Within GGA-PBEsol, PtNb8 (space group I4/mmm) is found to have a B_0 of 201 GPa.